DFT results

Mn₂NbGa (221) surface [#63] by DFT-r2SCAN → work function Φ 4.30 eV
YGaTe [#164] by r2SCAN+rVV10 → crystal density 5.56 g/cc, E_hull (compound itself excluded from the hull) 197 meV/atom, E_coh per atom 4.30 eV/atom, electronic density of states at the Fermi level N(EF) 0.24 per eV per atom
BaAgC8 [P6mm] by r2SCAN+rVV10 → incompressibility 82 GPa
Li₅Al₃Se₆I₂ [#217] by r2SCAN+rVV10 → net magnetization 0.00 μ_B/atom
V₅O₄ [#12] by DFT-r2SCAN → heat of formation -1.96 eV/atom
Sr₂La₂As₃ [#166] by r2SCAN+rVV10 → incompressibility 29 GPa
CmN [#225] by DFT-r2SCAN → E_hull (compound itself excluded from the hull) -272 meV/atom, electronic density of states at the Fermi level N(EF) 0.10 per eV per atom
Li₂₄MgZn₇P₄ (0001) surface [#156] by DFT-r2SCAN → E_surf 0.55 J/m2